{"compound": "AgInTi", "system": "slab model of the (11-20) surface, ~9 Å thick, outermost Ag replaced by Hg", "method": "HSE06 hybrid DFT", "WF [eV]": 4.46}
{"compound": "rhombohedral NbTa6 (11-20)", "space_group": "#148", "system": "thickness t = 12.3 Å", "method": "vdW-DF", "mean density of states in a window of roughly ±0.2 eV centred on E_F [states/eV per atom]": 1.399}